| Formula | Symmetry | Theory | Result |
|---|---|---|---|
| C10H15N3O2 | P2/c | r2SCAN+rVV10 | nearest-neighbour H–N distance 1.01 Å; nearest-neighbour C–H distance 1.08 Å; nearest-neighbour O–N distance 1.25 Å; nearest-neighbour C–N distance 1.35 Å |
| La5Zn4In | P4/mmm | r2SCAN | nearest-neighbour La–Zn distance 3.24 Å; nearest-neighbour La–In distance 3.44 Å |
| Nb3Sc2MgN6 | C2/m | r2SCAN | nearest-neighbour Nb–N distance 2.09 Å; nearest-neighbour Sc–N distance 2.17 Å; nearest-neighbour Mg–N distance 2.18 Å |
| RuCeAsH | P4/nmm | r2SCAN | nearest-neighbour Ce–H distance 2.45 Å; nearest-neighbour Ru–As distance 2.45 Å |
| Mn4O7F | Pc | r2SCAN+U | nearest-neighbour Mn–O distance 1.83 Å; nearest-neighbour Mn–F distance 1.95 Å |
| Ca2PdF6 | Cmce | r2SCAN | nearest-neighbour Pd–F distance 1.99 Å; nearest-neighbour Ca–F distance 2.31 Å |
| Bi3Sc10Te3 | P-62m | r2SCAN | shortest Sc–Sc distance 2.88 Å; nearest-neighbour Sc–Te distance 2.88 Å; nearest-neighbour Sc–Bi distance 2.91 Å |
| HfPbNa2Cl8 | P2/m | r2SCAN+rVV10 | nearest-neighbour Hf–Cl distance 2.45 Å; nearest-neighbour Na–Cl distance 2.67 Å; nearest-neighbour Pb–Cl distance 2.75 Å |
| Pt8Pd2Rh | C2/m | r2SCAN | nearest-neighbour Rh–Pt distance 2.74 Å; shortest Pt–Pt distance 2.75 Å; shortest Pd–Pd distance 2.77 Å |
| CH5SeSBr3 | P1 | r2SCAN+rVV10 | nearest-neighbour C–H distance 1.09 Å; nearest-neighbour H–S distance 1.38 Å; nearest-neighbour H–Br distance 2.29 Å; nearest-neighbour Se–Br distance 2.42 Å |
| Os4Y5Ge10 | P4/mbm | r2SCAN | nearest-neighbour Os–Ge distance 2.44 Å; nearest-neighbour Y–Ge distance 2.90 Å |
| MoCoO4Cl | P4/nmm | r2SCAN+U+rVV10 | nearest-neighbour Mo–O distance 1.76 Å; nearest-neighbour Co–O distance 1.94 Å; nearest-neighbour Co–Cl distance 2.14 Å |
| FeSrLi3N3 | R-3 | r2SCAN | nearest-neighbour Fe–N distance 1.76 Å; nearest-neighbour Li–N distance 2.05 Å; nearest-neighbour Sr–N distance 2.63 Å |
| Sn3Sc5Si | P6_3/mcm | r2SCAN | nearest-neighbour Sc–Si distance 2.66 Å; nearest-neighbour Sc–Sn distance 3.00 Å; shortest Sc–Sc distance 3.01 Å |
| AuSbSe | Pca2_1 | r2SCAN+rVV10 | nearest-neighbour Au–Se distance 2.58 Å; nearest-neighbour Sb–Se distance 2.60 Å |
| ZrSeS | P6_3mc | r2SCAN+rVV10 | nearest-neighbour Zr–S distance 2.56 Å; nearest-neighbour Zr–Se distance 2.70 Å |